Computed values

crystal  space group  system  method  result
Ge₇Sb  No. 160  -  DFT-r2SCAN  ρ_calc 6.359 g/cm^3; average nearest-neighbor distance ⟨d_NN⟩ 2.722 angstrom; lattice constant a 7.771 angstrom; lattice parameter c 9.440 angstrom; mean bond length at the Sb site for 3-fold coordination 2.737 angstrom; mean bond length at the Ge site for 3-fold coordination 2.723 angstrom
LaPdIn₃  No. 107  -  DFT-PBEsol  resistivity–mean free path product in the basal plane 14.80 10⁻¹⁶ Ω m²; ρλ along the c-axis 17.54 10⁻¹⁶ Ω m²; ν_H 0.374; polycrystalline longitudinal sound velocity 3.569 km s⁻¹; isotropic aggregate V_S 1.601 km s⁻¹; Debye temperature from elastic wave velocities 185.8 K
Cs₃RbTl₂In₂Te₄  No. 6  -  DFT-r2SCAN  mean bond length at the Cs site for 6-fold coordination 3.845 angstrom; mean bond length at the Rb site for 6-fold coordination 3.711 angstrom
CdHgS2  R3m  at 6 GPa  DFT-HSE06  lowest optical phonon frequency at Γ (imaginary shown as negative) 17.16 cm^-1
Ba₄Hf₃ZrO₁₂  No. 123  -  MN12-SX  calculated E_g^dir 5.422 eV
TaTi₃C₄  No. 221  -  DFT-PBEsol  ν_H 0.208; polycrystalline longitudinal sound velocity 8.670 km s⁻¹; isotropic aggregate V_S 5.264 km s⁻¹; Debye temperature from elastic wave velocities 798.8 K
rock salt NaBr  No. 225  under uniaxial strain of +2% in the [110] direction, other dimensions fixed  LDA+SOC  orientationally averaged effective hole mass (harmonic average) 0.950 m_e
LaLuFe₂O₆  No. 155  -  DFT-PBEsol  net spin moment 0.58 Bohr magnetons per atom